With rev-vdW-DF2, we obtain for substitutional H on the Si site 0.5 Å below the Si/Ti-terminated C54-TiSi2(131) surface (axes a < b < c, H sits at the side of the vacancy, whose formation is included) (remark: this method missed its lab check on pure metals) a substitution energy of H for Si, H from gaseous ½ H2, Si returned to solid Si of 1.29 eV and an E_seg (vs. equivalent site 4.6 Å deep, negative when this site is preferred) of -0.86 eV.
Calculations on planar-constrained hexagonal h-AlN doped with Hf on 6.25% of cation sites and charge-balanced by 2.08% cation vacancies (lattice-matched in plane to wurtzite (0001), biaxially strained by -1%, one SQS supercell (Al44Hf3N48)) with DFT (PBEsol) (remark: not checked against measurements) yield a lattice constant a of 3.116 Å and a c-axis lattice parameter of 4.541 Å.
Calculations on one Co adatom at the A step of Ru(0001), the step with a square microfacet with transition-state theory on RPBE with PBEsol's prefactor (remark: the same calculation in r2SCAN+rVV10 missed its lab check on barriers) yield a k_hop,down per path (T = 25 °C) of 2500 s⁻¹, a k_hop,down per path (T = 100 °C) of 170000 s⁻¹, a k_hop,down per path (T = 250 °C) of 2.2e+07 s⁻¹ and a k_hop,down per path (T = 400 °C) of 3.2e+08 s⁻¹.
Calculations on an O atom (bonded to 2 Ga and 1 Zn; 2.61 Å from the defect) at interstitial H (charge -1; as H on metal; nearest metals Ga at 1.5 Å, Zn at 2.1 Å, Ga at 2.5 Å, Ga at 2.8 Å and Ga at 2.9 Å) in non-crystalline Ga-Zn oxide of metal composition Ga:Zn = 5:1 with LAK on r²SCAN geometries (remark: such values missed their lab check; a learned potential made the glass; usually not the lowest form at this charge) yield a NQCC C_Q for ¹⁷O of 5.55 MHz.
Calculations on rock salt AlN with In on 8.33% of the cation sites and La on 8.33% of the cation sites (stress-free, one quasi-random Al40In4La4N48 cell) with HSE06 on r²SCAN+rVV10 geometries (remark: the same calculation in r2SCAN+rVV10 missed its lab check) yield an energy relative to the wurtzite phase of 507.3 meV per formula unit.
With optB86b-vdW on r²SCAN geometries, we obtain for Cr on Ti's site in Ti3SiC2 (space group P63/mmc) (the lowest of the inequivalent sites) (remark: not checked against measurements) a solution energy of Cr relative to bulk Cr and bulk Ti of 1.64 eV.
Calculations on adsorbed CF3C(O)CO on Ir(100) with rev-vdW-DF2 yield a net atoms-in-molecules (AIM) charge of the adsorbate of -0.75 e, an adsorption-induced work function shift Δφ for a surface area of 1.19 nm² per adsorbate of 0.46 eV and an ω_max of the adsorbate (harmonic) of 1697 1/cm.
Calculations on the etch step (*Ge)(*Si)(*SiF)GeF + H(g) → (*Si)(*SiF)GeHF + *Ge• (H• breaking the Ge-Ge back bond) on Si0.5Ge0.5(100)(2×1) with two F per dimer (one on each atom) (at a site with one Ge that starts bonded to F at 1.75, Si at 2.40, Si at 2.47 and Ge at 2.43 Å, whose 2.43 Å bond breaks, 1.22 nm² cell) with rev-vdW-DF2//r²SCAN+rVV10 (remark: not checked against measurements; one random arrangement of the alloy) yield a relative energy of the product (separated reactants = 0) of -1.22 eV and a reaction energy ΔE at the best site identified (product minus isolated reactants) of -1.36 eV.